- amorphous InGaZnO4 (a-InGaZnO4), O atom (bonded to 2 Ga and 1 Zn; 2.95 Å from the defect) at an O vacancy (charge +2; the missing O was bonded to 2 Ga and 1 Zn; nearest metals Ga at 2.3 Å, Zn at 2.6 Å, Ga at 3.0 Å, Ga at 3.4 Å and Zn at 3.4 Å): HSE06 on r²SCAN geometries (remark: such values missed their lab check; a learned potential made the glass) NQCC C_Q for ¹⁷O 5.90 MHz